First-principles data

formula	space group	theory	result
AuCN	P6mm	r2SCAN+rVV10 and r2SCAN	most intense Raman peak 2273 cm^-1; Raman peak area percent (strongest line) 89; scattering efficiency of the strongest Raman-active phonon 3000 ×10⁻⁹ per cm per sr; total Raman scattering efficiency 3400 ×10⁻⁹ per cm per sr; average electronic contribution to the dielectric constant 6.27
BaBiSbO<sub>6</sub>	P-31c, #163	r²SCAN	most intense Raman peak 588 cm^-1; Raman peak area percent (strongest line) 72; scattering efficiency of the strongest Raman-active phonon 690 ×10⁻⁹ per cm per sr; total Raman scattering efficiency 950 ×10⁻⁹ per cm per sr; average electronic contribution to the dielectric constant 3.63
Ba<sub>2</sub>TbNbO<sub>6</sub>	I4/m, #87	r²SCAN	most intense Raman peak 797 cm^-1; Raman peak area percent (strongest line) 25; scattering efficiency of the strongest Raman-active phonon 78 ×10⁻⁹ per cm per sr; total Raman scattering efficiency 310 ×10⁻⁹ per cm per sr; average electronic contribution to the dielectric constant 4.47
AlF3	P4/mbm	r²SCAN	most intense Raman peak 396 cm^-1; Raman peak area percent (strongest line) 66; scattering efficiency of the strongest Raman-active phonon 2.0 ×10⁻⁹ per cm per sr; total Raman scattering efficiency 3.0 ×10⁻⁹ per cm per sr; average electronic contribution to the dielectric constant 1.83
ZrCu<sub>2</sub>Zn	Fm-3m, #225	r²SCAN	most intense Raman peak 138 cm^-1
LiGeBO<sub>4</sub>	I-4, #82	r²SCAN	most intense Raman peak 532 cm^-1; Raman peak area percent (strongest line) 55; scattering efficiency of the strongest Raman-active phonon 130 ×10⁻⁹ per cm per sr; total Raman scattering efficiency 240 ×10⁻⁹ per cm per sr; average electronic contribution to the dielectric constant 2.87
Sb<sub>2</sub>TeS<sub>2</sub>	R3m, #160	r2SCAN+rVV10 and r2SCAN	most intense Raman peak 135 cm^-1; Raman peak area percent (strongest line) 40; scattering efficiency of the strongest Raman-active phonon 160000 ×10⁻⁹ per cm per sr; total Raman scattering efficiency 390000 ×10⁻⁹ per cm per sr; average electronic contribution to the dielectric constant 20.58
Ba<sub>2</sub>SnS<sub>4</sub>	Ama2, #40	r2SCAN+rVV10 and r2SCAN	most intense Raman peak 330 cm^-1; Raman peak area percent (strongest line) 45; scattering efficiency of the strongest Raman-active phonon 1300 ×10⁻⁹ per cm per sr; total Raman scattering efficiency 2900 ×10⁻⁹ per cm per sr; average electronic contribution to the dielectric constant 4.71
beta-Cu<sub>2</sub>HgI<sub>4</sub>	-	r2SCAN+rVV10 and r2SCAN	most intense Raman peak 125 cm^-1; Raman peak area percent (strongest line) 47; scattering efficiency of the strongest Raman-active phonon 15000 ×10⁻⁹ per cm per sr; total Raman scattering efficiency 31000 ×10⁻⁹ per cm per sr; average electronic contribution to the dielectric constant 6.47
Rb<sub>2</sub>TiSi<sub>6</sub>O<sub>15</sub>	Cc, #9	r²SCAN	most intense Raman peak 181 cm^-1; Raman peak area percent (strongest line) 8; scattering efficiency of the strongest Raman-active phonon 13 ×10⁻⁹ per cm per sr; total Raman scattering efficiency 160 ×10⁻⁹ per cm per sr; average electronic contribution to the dielectric constant 2.64
SmBS3	Pna21	r²SCAN	most intense Raman peak 429 cm^-1; Raman peak area percent (strongest line) 10; scattering efficiency of the strongest Raman-active phonon 150 ×10⁻⁹ per cm per sr; total Raman scattering efficiency 1500 ×10⁻⁹ per cm per sr; average electronic contribution to the dielectric constant 6.22
CdZn<sub>2</sub>Se<sub>3</sub>	Cc, #9	r2SCAN+rVV10 and r2SCAN	most intense Raman peak 57 cm^-1; Raman peak area percent (strongest line) 22; scattering efficiency of the strongest Raman-active phonon 68 ×10⁻⁹ per cm per sr; total Raman scattering efficiency 310 ×10⁻⁹ per cm per sr; average electronic contribution to the dielectric constant 6.47
Ba<sub>2</sub>HfTiO<sub>6</sub>	P4mm, #99	r²SCAN	most intense Raman peak 572 cm^-1; Raman peak area percent (strongest line) 33; scattering efficiency of the strongest Raman-active phonon 270 ×10⁻⁹ per cm per sr; total Raman scattering efficiency 820 ×10⁻⁹ per cm per sr; average electronic contribution to the dielectric constant 4.77
HfSe<sub>3</sub>	P2<sub>1</sub>/m, #11	r2SCAN+rVV10 and r2SCAN	most intense Raman peak 292 cm^-1; Raman peak area percent (strongest line) 65; scattering efficiency of the strongest Raman-active phonon 87000 ×10⁻⁹ per cm per sr; total Raman scattering efficiency 130000 ×10⁻⁹ per cm per sr; average electronic contribution to the dielectric constant 9.27
Ca<sub>4</sub>MgSi<sub>2</sub>N<sub>6</sub>	Fddd, #70	r²SCAN	most intense Raman peak 725 cm^-1; Raman peak area percent (strongest line) 19; scattering efficiency of the strongest Raman-active phonon 75 ×10⁻⁹ per cm per sr; total Raman scattering efficiency 390 ×10⁻⁹ per cm per sr; average electronic contribution to the dielectric constant 4.69
hcp Zn	-	r²SCAN	most intense Raman peak 80 cm^-1